First-principles data

Crystal & Case & Theory & Remark & Result \\
\hline
monoclinic HfO$_{2}$(-111) hydroxylated to 2.3 OH/nm² at terminal sites and 2.3 OH/nm² at bridging sites & MoCl5 adsorbed on a full inhibitor layer of aniline (bound by aniline + OH* → C6H6N* + H2O; 4.6 per nm²), 1.31 nm² supercell & transition-state theory on rev-vdW-DF2//r2SCAN+rVV10 & not checked against measurements; with estimated vibrations & log10 of the first-order rate constant for molecular desorption in s⁻¹ at 250 °C 12.6 \\
bare (100) face of TiN & inhibitor layer of benzaldehyde (bound by benzaldehyde → benzaldehyde*), A = 1.78 nm², θ = 0.6 molecules nm⁻² & transition-state theory on rev-vdW-DF2//r2SCAN+rVV10 & r2SCAN+rVV10 missed its lab check on layers' densities and losses & log10 of the first-order rate constant for molecular desorption in s⁻¹ at 150 °C 0.5; log10 of the first-order rate constant for molecular desorption in s⁻¹ at 250 °C 4.1; log10 of the first-order rate constant for molecular desorption in s⁻¹ at 350 °C 6.5; log10 of the first-order rate constant for molecular desorption in s⁻¹ at 450 °C 8.2 \\
bare Cu(100) & tricarbonyl(trimethylenemethane)ruthenium adsorbed on a full inhibitor layer of aniline (bound by aniline → C6H6N* + ½ H2; 3.9 per nm²), 1.01 nm² cell & transition-state theory on rev-vdW-DF2//r2SCAN+rVV10 & not checked against measurements; with estimated vibrations & log10 of the first-order rate constant for molecular desorption in s⁻¹ at 150 °C 12.8 \\
Cl-covered α-cristobalite SiO$_{2}$(101) (Cl coverage 4.9 nm⁻²) & MoOCl4 adsorbed, 1.63 nm² supercell & transition-state theory on r2SCAN+rVV10 & not checked against measurements & log10 of the first-order rate constant for molecular desorption in s⁻¹ at 150 °C 12.3 \\
bare tungsten(110) & tris(tert-butoxy)(hydroxy)silane adsorbed on a full inhibitor layer of (dimethylamino)trimethylsilane (bound by SiMe3(NMe2) → SiC5H14N* + ½ H2; 2.0 per nm²), 1.48 nm² supercell & transition-state theory on rev-vdW-DF2//r2SCAN+rVV10 & not checked against measurements; with estimated vibrations & log10 of the first-order rate constant for molecular desorption in s⁻¹ at 150 °C 11.7 \\
bare ruthenium(0001) & HfCl4 adsorbed on a full inhibitor layer of CF3C2H4SH (bound by CF3C2H4SH → C3H4SF3* + ½ H2; 5.7 per nm²), less one molecule per cell,, 1.57 nm² supercell & transition-state theory on optB88-vdW//r2SCAN+rVV10 & not checked against measurements; the reference layer relaxed to a lower form; with estimated vibrations & log10 of the first-order rate constant for molecular desorption in s⁻¹ at 150 °C 12.0; log10 of the first-order rate constant for molecular desorption in s⁻¹ at 250 °C 12.9 \\